Computed values

the elementary step acac* + CH3OH* -> Hacac* + CH3O* on the Ir(100) surface (Hacac: acetylacetone (enol), acac: acetylacetonate) was studied in rev-vdW-DF2 (remark: close to its periodic image, so may depend on the cell's size), where its breaking O-H bond distance at the TS equals 1.19 Å, its TS O···H distance (bond formation) equals 1.28 Å, its TS imaginary mode frequency with a frozen slab (absolute value) equals 815 1/cm, its net Bader charge on the adsorbate in the activated complex equals -0.97 e and its E_ZPE(TS) − E_ZPE(IS) equals -0.13 eV.
the reaction H2O* + O* → 2 OH* on Al/Cu-terminated θ-CuAl2(101) was studied in rev-vdW-DF2, where its breaking O-H bond distance at the TS equals 1.31 Å, its TS H···O distance (bond formation) equals 1.15 Å, its TS imaginary mode frequency with a frozen slab (absolute value) equals 208 1/cm, its net Bader charge on the adsorbate in the activated complex equals -1.88 e and its E_ZPE(TS) − E_ZPE(IS) equals -0.08 eV.
Within rev-vdW-DF2, H transfer from H2O2* to hfac* to form Hhfac* and OOH* on the Cu(111) surface (Hhfac: hexafluoroacetylacetone (enol), hfac: hexafluoroacetylacetonate) is found to have a breaking O-H bond distance at the TS of 1.39 Å, a TS O···H distance (bond formation) of 1.10 Å, a TS imaginary mode frequency with a frozen slab (absolute value) of 51 1/cm, a net Bader charge on the adsorbate in the activated complex of -0.79 e and an E_ZPE(TS) − E_ZPE(IS) of -0.03 eV.